DFT results

At the HSE06 level, the (011) surface of BaIn2Se4 (Fddd) (ending in 4 Se over In, from the bulk band edges) shows a valence band maximum below the vacuum level of 6.42 eV. At the r²SCAN level, the (110) surface of type-I clathrate Si (Pm-3n) (ending in Si over Si and 2 Si, from the bulk band edges) shows a valence band maximum below the vacuum level of 5.64 eV. Experiment gives Si (Fd-3m) an ionisation energy of 5.3 eV (single crystal, (110) face, clean reconstructed surface).